Q: What does HSE06 with spin-orbit coupling give for Sr5Pb3TeBr14 [Imm2]?
A: The Rashba coefficient of the conduction edge in HSE06 is 0.59 eV Å, the share of the conduction edge's spins on one axis in HSE06 is 98 %, the overall share of the conduction edge's spins on one axis in HSE06 is 98 %, the valley splitting of the valence edge in HSE06 is 0.000 meV and the excess of the least direct gap over the band gap with spin-orbit coupling in HSE06 is 0.04 eV.

Task: estimate the an optimally tuned hybrid (PBE-based) result for LiAgTe [F-43m].
Answer: tuned share of exact exchange at short range 33.0 % and spread of the Wannier function that it's tuned on 3.14 Å²